Simulation summary

- Zr₂AgSi (P4/mmm): OFR2 enthalpy of formation -0.32 eV per atom